Compound & Space group & System & Functional & Theoretical E$_{gap}$ [eV] \\
\hline
Fr$_4$K$_2$ICl$_5$ & P$\bar{3}$m1 & at 6 GPa & HSE & 4.28 \\